Calculations on AgCdZn2 [Cmcm] with DFT-r2SCAN yield a crystallographic density Dx of 8.80 g/cm^3, an energy relative to the most stable decomposition products of 46 meV/atom, a cohesion energy of 1.72 eV per atom and a density of states at the Fermi level of 0.22 per eV per atom.

Calculations on W7Te6S8 [P-6] with HSE06+D3 yield a magnetic moment of 0.00 Bohr magnetons per atom.

With Boltzmann equation in r2SCAN+rVV10, with Ir's mass set to 58.9, we obtain for IrAsS [Pca21] (temperature: 300, mass of: Ir, mass: 58.9) a Tr(κph)/3 at T = 300 K from the phonon Boltzmann equation at the r2SCAN level, with one atomic species assigned a different mass of 43.15 W/(m K), a lattice thermal conductivity along the most conductive direction at 300 K (BTE, r2SCAN, atomic mass of one element changed) of 47.03 W/(m K), a κ_lat along the lowest-conductivity axis (T = 300 K, BTE, r²SCAN, mass of one atomic species changed) of 40.18 W/(m K), a κ_lat anisotropy ratio (max/min) at 300 K from the r2SCAN phonon BTE with mass substitution on a single element of 1.17, an isotopically pure average lattice thermal conductivity at 300 K (r2SCAN, BTE, one element's mass changed) of 43.70 W/(m K) and a mean fractional linewidth ⟨Γ/ω⟩ at T = 300 K from the phonon BTE (r2SCAN, one element assigned a different mass) of 0.16 %.

With DFT-r2SCAN, we obtain for Na5SrNbP4 [Cmc2_1] (temperature: 300) a lattice thermal conductivity κL in the c direction at 300 K from the phonon BTE with the r2SCAN functional of 1.55 W/(m K).

Calculations on Bi3Ni2MnO3(PO4)3 [P-1] (temperature: 300) with r2SCAN+U (remark: without scattering by spins) yield a r2SCAN+U Boltzmann-transport lattice thermal conductivity κl along the highest-κ direction at 300 K of 3.43 W/(m K), a κl,avg (300 K, isotopically pure, BTE, r²SCAN+U) of 3.00 W/(m K), a κL along a at 300 K (BTE, r2SCAN+U) of 2.82 W/(m K), a r2SCAN+U phonon thermal conductivity in the b direction at 300 K from the Boltzmann transport equation of 3.04 W/(m K) and a r²SCAN+U Boltzmann transport lattice thermal conductivity κ_lat along [001] at 300 K of 2.98 W/(m K).

Calculations on Hf6NbN7 [R-3] with DFT-r2SCAN yield a magnetic moment of 0.00 Bohr magnetons per atom.

Calculations on Lu3YO6 [Ia-3] (temperature: 300) with DFT-r2SCAN yield a lattice thermal conductivity κL in the c direction at 300 K from the phonon BTE with the r2SCAN functional of 12.72 W/(m K).

With HSE06+D3, we obtain for SmInS3 [Pnma] a crystallographic density Dx of 5.99 g/cm^3 and an energy relative to the most stable decomposition products of 42 meV/atom. Measurements on SmInS3 (orthorhombic, Pbam) find a density of 5.08 g/cm³ (directly measured density).

With DFT-r2SCAN, we obtain for Sc2Mg3Ga6Al9 [R-3m] a bulk modulus of 78 GPa.

Calculations on BaLaThCu3Bi3Sb [Cc] with r2SCAN+rVV10 yield a crystallographic density Dx of 9.42 g/cm^3 and a cohesion energy of 4.26 eV per atom.

Calculations on Y2InB2 [P-6m2] with DFT-r2SCAN yield a theoretical band gap Eg of 0.00 eV.

With AMSET without the carriers' screening of phonons (r2SCAN's bands fitted to HSE06's, with spin-orbit coupling), we obtain for FeInGa2 [P2_1/c] (temperature: 300, bands: hse06, carriers: holes, doping: 19) an AMSET-calculated hole mobility μh at 300 K of 114 cm² V⁻¹ s⁻¹, a hole mobility μh at 300 K along the second-highest-mobility axis (AMSET) of 97 cm² V⁻¹ s⁻¹, a Fröhlich scattering fraction for holes in the impurity-free crystal at 300 K of 98 %, a hole POP scattering rate at 300 K (undoped crystal) of 19.1 per ps, a μh (p = 10¹⁹ cm⁻³, 300 K, AMSET) of 83 cm² V⁻¹ s⁻¹ and an AMSET electrical conductivity at 300 K for a hole concentration of 10¹⁹ cm⁻³ of 133 S/cm.